| compound | case | method | remark | lower limit of log10 of the uptake rate on hydroxylated SiGe over that on SiO2 (150 °C) | lower limit of log10 of the uptake rate on hydroxylated SiGe over that on SiO2 (250 °C) | lower limit of log10 of the uptake rate on hydroxylated SiGe over that on SiO2 (350 °C) | upper limit of log10 of the uptake rate on hydroxylated SiGe over that on SiO2 (150 °C) | upper limit of log10 of the uptake rate on hydroxylated SiGe over that on SiO2 (250 °C) | upper limit of log10 of the uptake rate on hydroxylated SiGe over that on SiO2 (350 °C) |
|---|---|---|---|---|---|---|---|---|---|
| Si0.5Ge0.5(100), with OH on each dimer's Si and H on its Ge, on alternate sides of the row versus amorphous SiO2 with 4.1 OH per nm² | initial uptake of RuO4 with no inhibitor, precursor pressure at the surface 10 Pa | transition-state theory on optB88-vdW//r²SCAN+rVV10 (no better than guessing on published processes) | r2SCAN+rVV10 missed its lab check on sticking probabilities; first steps on ideal surfaces, not a film's selectivity; one patch of a glass that a learned potential made; the limits are for a further step that takes 1 s or no time; the slab has a lower form; this approach missed its lab check on selectivity | 10.1 | 9.0 | 8.2 | 22.2 | 21.1 | 20.2 |